compound	space group	functional	remark	result	measured
Na2Se2 (disodium diselenide)	P-62m, hexagonal	r2SCAN+rVV10	-	volume 25.4 Å³ per atom	-
MgAl	Cmcm	r²SCAN	-	permittivity at 633 nm (ε1) -35; permittivity at 633 nm (ε2) 23	-
Be(OH)2 (beryllium dihydroxide)	P4_12_12, tetragonal	r²SCAN	-	electron mass (in the ab plane) 0.54 m_e; electron mass (along c) 0.50 m_e	-
ThAu2Na2Te4	C2/m, monoclinic	r2SCAN with spin–orbit coupling	-	valence spin splitting 0.00 meV; valence spin splitting coefficient α 0.00 eV Å; conduction spin splitting 0.00 meV; conduction spin splitting coefficient α 0.00 eV Å	-
CrBiRbI6	C2, monoclinic	HSE06	-	theoretical least direct gap 2.57 eV; theoretical band gap with spin-orbit coupling 2.41 eV	-
W2VB4	Immm, orthorhombic	r²SCAN	-	mean Bader charge (V) 1.32 e; mean Bader charge (W) 0.78 e; mean Bader charge (B) -0.72 e	-
Rh5Ta4Sb5	I-4, tetragonal	r²SCAN	-	bulk modulus 158 GPa	-
NiCaGe	I4_1md, tetragonal	r²SCAN	-	nearest neighbours (Ni–Ge) 2.31 Å; nearest neighbours (Ca–Ni) 2.97 Å	-
Sr2LaGa4	Immm	r²SCAN	-	electrons per atom (filled shells, Ga 4p) 2.6; band centre from the Fermi level (filled shells, Ga 4p) -1.72 eV	-
RbBaUBr6	P-31c	r2SCAN+U	-	magnetisation 0.088 T	-
CdN2H6Br2	C2/m, monoclinic	r2SCAN+rVV10	-	energy of formation -0.63 eV per atom	CdN2H6Br2 (phase not stated): formation enthalpy -131.5 kcal/mol (298 K)
Na3Co(CO3)(PO4) (sodium cobalt carbonophosphate)	P2_1, monoclinic	r2SCAN+U	-	energy above hull 0.0 meV/atom; density 3.14 g/cm³	-
NpLiCl5	C2/c, monoclinic	HSE06	-	theoretical band gap 3.19 eV	-
BaEuCd4	P6/mmm	r²SCAN	-	net moment 0.00 μB per atom	-
K2CuMnSe4	Fddd	r2SCAN+rVV10	-	site moments (Cu) -0.14 μB; site moments (Mn) 2.53 μB; site moments (Se) -0.09 μB	-
Na4TbY3Te8	R-3m	r2SCAN+rVV10	-	distance to the next valence band 0.00 eV	-
HfSb	P6_3/mmc, hexagonal	r²SCAN	-	colour CIELAB (L*) 70; colour CIELAB (a*) 1; colour CIELAB (b*) -3; colour CIELAB (C*) 4	-
Sr3Si8P14	P2_1/c, monoclinic	r²SCAN	-	energy above hull 0.0 meV/atom; cohesive energy 4.12 eV/atom; density 2.83 g/cm³	-
Al2Pd5Mg	Pbam, orthorhombic	r²SCAN	-	permittivity at 633 nm (ε1) -11; permittivity at 633 nm (ε2) 19	-
Cu2Pd6Sb	C2/m, monoclinic	r²SCAN	-	interband ε2 (3 eV) 9.5; interband ε2 (5 eV) 5.6	-
TiNi2Pd3	Cmmm	r²SCAN	-	unscreened plasma energy of free electrons 3.94 eV; least unscreened plasma energy over polarisations 3.16 eV; lowest plasmon 10.20 eV; plasmonic quality −ε1/ε2 at 633 nm 0.06; sunlight absorbed by an opaque piece 36 %; daylight through a 10 nm film 12 %	-
CaZrPt2As2	P63/mmc	r²SCAN	-	absorption of a small sphere in water (400 to 700 nm) 11 μm²/μm³; absorption of a small sphere in water (700 to 1350 nm) 9.7 μm²/μm³	-
AcAlF6	R-3m	r2SCAN with spin–orbit coupling	-	valence spin splitting 0.00 meV; valence spin splitting coefficient α 0.00 eV Å; conduction spin splitting 0.00 meV; conduction spin splitting coefficient α 0.00 eV Å	-
ZnFe4Ti	F-43m, cubic	r²SCAN	-	magnetisation 1.15 T; spin polarisation at Fermi level -69 %	-
scheelite-type scandium orthovanadate	I4_1/a, tetragonal	r2SCAN shifted to the HSE06 gap	-	onset of direct absorption at 1 per μm 4.01 eV; theoretical onset above band gap 0.04 eV; onset of direct absorption at 10 per μm 4.43 eV; direct absorption at 589 nm 0.00 per μm; efficiency of an ideal solar cell 0.5 μm thick by direct absorption 0.0 %	-
CrAsS3	Pnma, orthorhombic	r2SCAN+rVV10	-	bulk modulus 37 GPa	-
YPuI6	C2	r2SCAN+rVV10	-	magnetisation 0.17 T	-
Co5La	Imma, orthorhombic	r²SCAN	-	net moment 1.28 μB per atom	Co5La (CaCu5 type, P6/mmm): saturation moment per atom 1.18 μB (4.2 K)
NbAgSe2	P6_3/mmc, hexagonal	r²SCAN	-	colour CIELAB (L*) 62; colour CIELAB (a*) 6; colour CIELAB (b*) -7; colour CIELAB (C*) 9	-
Rb3Bi2SbTe6	C2/m	r2SCAN+rVV10	-	volume 37.8 Å³ per atom	-
BiMgS2Br	C2/m	r²SCAN	-	volume 24.1 Å³ per atom	-
Pd8Rh	I4/mmm, tetragonal	r²SCAN	metallic, and in good metals electrons carry most of the heat	bulk over shear modulus 2.74; longitudinal sound speed 4.89 km/s; transverse sound speed 2.42 km/s; mean sound speed 2.72 km/s; Debye temperature 329 K; minimum lattice thermal conductivity 0.89 W/(m K)	-